DFT results

Within MACE-MPA-0 (machine-learned potential), MgZnSn2P4O16 [C2/m, #12] ((001) plane strained biaxially by -1.5%) is found to have an energy relative to the unstrained cell of 4.318 meV/atom and a mean in-plane stress, positive in tension of -3.889 GPa. Ni4AgPdSn8 [C2/m, #12] ((001) plane strained biaxially by -3%) was studied in HSE (remark: doubtful), where its energy relative to the unstrained cell equals 19.90 meV/atom. Within SevenNet-0 (machine-learned potential), Cs2RbRhO6 [Fm-3m, #225] ((001) plane strained biaxially by +2%) is found to have an energy relative to the unstrained cell of 2.334 meV/atom and a mean in-plane stress, positive in tension of 0.826 GPa. Within PET-MAD-S 1.6 (machine-learned potential), MAX-phase Mo2GaC (uniaxially strained by +0.75% along [11-20]) is found to have an energy relative to the unstrained cell of 0.367 meV/atom and a uniaxial stress, positive in tension of 1.248 GPa. Within r²SCAN, Hg4Se3Te [R3m, #160] (+2% (0001) biaxial strain, out-of-plane dimension fixed) is found to have an energy relative to the unstrained cell of 7.779 meV/atom and a mean in-plane stress, positive in tension of 1.947 GPa. Fr2ZnCdAs2 [P-6m2, #187] ((0001) plane strained biaxially by +1%) was studied in PET-MAD-S 1.6 (machine-learned potential), where its energy relative to the unstrained cell equals 1.856 meV/atom and its mean in-plane stress, positive in tension equals 0.844 GPa. orthorhombic lanthanum titanium trioxide [Pnma, #62] (shear strain of +2.25% between the [010] and [001] directions) was studied in MACE-MPA-0 (machine-learned potential), where its energy relative to the unstrained cell equals 1.266 meV/atom and its shear stress equals 1.441 GPa. Within PET-OMat-S (machine-learned potential), Li2Si3O7 (lithium trisilicate) [Pbcm, #57] (uniaxially strained by +1.6% along [100], zero transverse strain) is found to have an energy relative to the unstrained cell of 1.033 meV/atom and a uniaxial stress, positive in tension of 1.656 GPa. Na2CaHfTe4 [P2/m, #10] ((010) plane strained biaxially by +1%) was studied in GGA-PBEsol, where its energy relative to the unstrained cell equals 1.134 meV/atom and its mean in-plane stress, positive in tension equals 0.603 GPa. Within PET-MAD-S 1.6 (machine-learned potential), Ni4V2Ge5 [Ibam] (+1% uniaxial strain along [100]) is found to have an energy relative to the unstrained cell of 0.656 meV/atom and a uniaxial stress, positive in tension of 1.577 GPa. Within r²SCAN, NbW5Mo [Fmm2, #42] (+2% (010) biaxial strain, out-of-plane dimension fixed) (remark: doubtful) is found to have an energy relative to the unstrained cell of 25.40 meV/atom. Within GGA-PBEsol, Ga3B3As4Sb2 [P3m1] (-2.4% biaxial strain in the (0001) plane) is found to have an energy relative to the unstrained cell of 10.90 meV/atom and a mean in-plane stress, positive in tension of -3.799 GPa. LaAgIn5 [P4/mmm, #123] ((001) plane strained biaxially by -2.25%) was studied in r²SCAN, where its energy relative to the unstrained cell equals 5.212 meV/atom and its mean in-plane stress, positive in tension equals -1.612 GPa. RhSn2 [Cmce, #64] (uniaxially strained by +1% along [100]) was studied in HSE12, where its energy relative to the unstrained cell equals 0.825 meV/atom and its uniaxial stress, positive in tension equals 1.512 GPa. Within GGA-PBEsol, MgCdZn2O4 [R3m, #160] ((11-20) plane strained biaxially by +3%) is found to have an energy relative to the unstrained cell of 14.16 meV/atom and a mean in-plane stress, positive in tension of 6.093 GPa. Zr3NiO [Cmcm, #63] ((010) plane strained biaxially by +0.75%) was studied in r²SCAN, where its energy relative to the unstrained cell equals 1.654 meV/atom and its mean in-plane stress, positive in tension equals 2.183 GPa. Sn2PtS6 [C2/m, #12] ((001) plane strained biaxially by -1%) was studied in rev-vdW-DF2, where its energy relative to the unstrained cell equals 1.342 meV/atom and its mean in-plane stress, positive in tension equals -0.881 GPa. Within PET-OMat-S (machine-learned potential), HfFe6Ge6 [P6/mmm, #191] ((10-10) plane strained biaxially by -1.6%) is found to have an energy relative to the unstrained cell of 5.227 meV/atom and a mean in-plane stress, positive in tension of -3.843 GPa. Within MACE-MPA-0 (machine-learned potential), Pu3Sn [P4mm] (+1% biaxial strain in the (100) plane) (remark: doubtful) is found to have an energy relative to the unstrained cell of 1.207 meV/atom and a mean in-plane stress, positive in tension of 0.736 GPa. Ag5FCl4 [I4/mmm, #139] ((001) plane strained biaxially by +1.2%) was studied in PET-OMAD-S (machine-learned potential), where its energy relative to the unstrained cell equals 0.981 meV/atom and its mean in-plane stress, positive in tension equals 0.619 GPa. Within PET-OMat-S+D3(BJ) (machine-learned potential), SbSe2 [C2/m, #12] (+3% (001) biaxial strain, out-of-plane dimension fixed) is found to have an energy relative to the unstrained cell of 9.490 meV/atom and a mean in-plane stress, positive in tension of 1.705 GPa. Within r²SCAN, Ba2Lu2O5 [Ima2, #46] (+1.5% (100) biaxial strain, out-of-plane dimension fixed) is found to have an energy relative to the unstrained cell of 4.164 meV/atom and a mean in-plane stress, positive in tension of 2.854 GPa. Within PET-OMat-S (machine-learned potential), Pt7Ni4 [P-1, #2] ((010) plane strained biaxially by +1%) is found to have an energy relative to the unstrained cell of 2.491 meV/atom and a mean in-plane stress, positive in tension of 2.849 GPa. Within r2SCAN+D3(BJ), Sb2Ga2SSe5 [Cm] (+1.5% uniaxial strain along [001], other dimensions held) is found to have an energy relative to the unstrained cell of 1.157 meV/atom and a uniaxial stress, positive in tension of 1.089 GPa.